MgPtAl5 (space group #123), neutral Al vacancy defect (Vac_Al) (12-fold site), 28-atom cell, from the pure elements by DFT-r2SCAN (remark: doubtful) → formation energy E_f 1.58 eV
W2MoGe3Si3 (space group #8), neutral Si vacancy defect (Vac_Si) (next to 3 Ge, 2 Mo, 2 Si and 3 W), 27-atom cell, from the pure elements by DFT-PBEsol → formation energy E_f 2.51 eV